According to DD-PBE0 on HSE06 geometries, Ga-site Mo in monoclinic gallium oxide (charge +2, spin 1/2, on the Ga site with 6 O at a mean 2.00 Å, about Cs symmetry, nucleus: Ga with 4 O at 1.81 to 1.94 Å, 3.38 Å from the atom with the most spin) (remark: the isotropic part lacks core polarization) has an isotropic hf interaction constant a of ⁶⁹Ga of 5.83 MHz and an axial hyperfine coupling constant b of ⁶⁹Ga (with A∥ = a + 2b) of 0.44 MHz.

At the rev-vdW-DF2 level, the band of the O-H stretch of hydrogen-bonded OH bonded to Ge (the higher in wavenumber of 2 such; one mode per cell) at the reacting site before the step Ge-O-H* + Hf(NMe2)4 → Ge-O-Hf(NMe2)3* + HNMe2 (earlier: GeCl4 binds at O-H and loses Cl as HCl, then H2O replaces the grafted group's Cl with OH, releasing HCl (three times)) on α-cristobalite SiO₂(101) surface with 4.9 single silanol groups per nm² (computational cell 1.6 nm² in area) (remark: not checked against measurements) shows an I_IR per cell (E ⊥ surface) of 100 km/mol.

According to r2SCAN+rVV10, the band of the bend of SiH bonded to three Si (4 modes per cell) at the reacting site after the step AsH3(g) → AsH2* + H* (at two bonded surface atoms (bare Ge and bare Ge)) on otherwise H-covered Si(110) (1.3 nm² cell) (remark: the product may have lower forms) has an intensity-weighted ⟨ν̃_harm⟩ of 633 cm⁻¹ and a vibrational wavenumber in the harmonic approximation with hydrogen exchanged for deuterium of 472 cm⁻¹.

At the harmonic transition-state theory on RPBE//rev-vdW-DF2 level, the reaction HfH(NH2)* → HfH* + NH2* on Hf/N-terminated HfN(100) shows a log10 of the forward rate constant in s⁻¹ at 200 °C of -1.9, a log10 of the forward rate constant in s⁻¹ at 300 °C of 0.7, a log10 of the forward rate constant in s⁻¹ at 400 °C of 2.5 and a log10 of the reverse rate constant in s⁻¹ at 300 °C, per site at unit coverages of 12.4.

At the r2SCAN meta-GGA level, interstitial W in alpha-alumina [R-3c] (net magnetization 1 μB (q = +3), 2 μB (q = +2), metastable geometry for q = +3) (remark: one charge is never the lowest (negative U); the same atoms are lower as another defect) shows a generalized coordinate change ΔQ, charge states +3/+2 of 0.95 amu^½ Å and a max. atomic displacement, +3/+2 of 0.09 Å.

At the r2SCAN meta-GGA level, W on Ti's site in amorphous Ti35Al15N50 (mean over sites) (remark: not checked against measurements; a learned potential made the glass; some hops differ from the host atom's; sites were chosen for an easy hop of the host's atom) shows a ΔQ relative to Ti self-diffusion (ΔE_m − E_b, vacancy mechanism, E_b > 0 for attraction) of 0.12 eV.

At the HSE06 hybrid DFT level, interstitial O near the a-Al₂O₃/a-InGaZnO₄ interface (on the a-InGaZnO₄ side, 4.4 Å from interface 1, bonds: 2 O at charge +2, 2 Ga and 1 Zn at charge -2) (remark: one site in one model; its depth differs with its charge) shows a net spin magnetic moment in charge state +2 of 0.00 μB, a shortest bond length of the O atom, to O, charge state +2 of 1.415 Å and an intrinsic atomic orbital (IAO) partial charge of O in charge state +2 of 0.01 e.

According to ωB97X-D3(BJ), the complex of Ta(CH₃O)₄(SiH₃) with SiH₃OCH₃ resulting from gas-phase silyl group transfer between Ta(CH₃O)₅ and Si₂H₆ (singlet spin state) has a Ta-O internuclear distance for the bond broken in going from reactants to products of 2.18 Å, a Mayer bond order (MBO) of the Ta–O bond cleaved during the reaction of 0.41, a scissile Si–Si bond distance of 3.60 Å, a Mayer index for the Si–Si bond that undergoes scission of 0.00, a d(Ta–Si) for the bond formed by the reaction of 2.69 Å and a Mayer bond order for the tantalum–silicon bond established in the course of the reaction of 0.95.

According to r2SCAN on r2SCAN+rVV10 geometries, a Ni atom (bonded to 4 C, and to 3 Cu of the surface) of intact adsorbed Ni(CO)4 on adsorbate-free Cu(111) (1.14 nm⁻² coverage) has a Bader effective charge of nickel in the ground state of 0.44 e, a Bader charge on Ni in the core-hole state, including the charge of the hole of 0.54 e and a change in adsorbate Bader electron population from the ground state to the core-hole state (overestimates electron transfer) of 0.86.

According to r2SCAN+rVV10 with HSE06 band edges, Cd-site Nb in cubic ordered Mg₀.₇₅Cd₀.₂₅Te [P-43m] (atomically ordered alloy, each species in equilibrium with its pure elemental phase) (remark: not checked against measurements) has a formation energy ΔE_f with the Fermi level at the center of the bandgap of 1.97 eV and a thermodynamically stable charge state at E_F = E_VBM + E_g/2 of 1 e.

At the transition-state theory on RPBE with r2SCAN+rVV10's prefactor level, a single Ag adatom at a close-packed step of Al(100) (remark: the same calculation in r2SCAN+rVV10 missed its lab check on barriers) shows an interlayer mass-transport rate per path, hopping mechanism, downward, at 25 °C of 15000 s⁻¹, an interlayer mass-transport rate per path, hopping mechanism, downward, at 100 °C of 710000 s⁻¹, an interlayer mass-transport rate per path, hopping mechanism, downward, at 250 °C of 5.7e+07 s⁻¹ and an interlayer mass-transport rate per path, hopping mechanism, downward, at 400 °C of 6.4e+08 s⁻¹.

At the PBEsol on r2SCAN geometries level, vacancy-mediated Be diffusion in hexagonal tantalum nitride [P-6m2] (substitutional on the N site, paired with V_N) (remark: the same calculation in r2SCAN missed its lab check; may not be converged with the cell's size) shows a diffusion activation energy at constant vacancy concentration of 2.77 eV.